Calculations on hexagonal Ca2Zn2Sb2O (P6_3/mmc, hexagonal) with r²SCAN yield a formation energy from the elements of -1.23 eV atom⁻¹.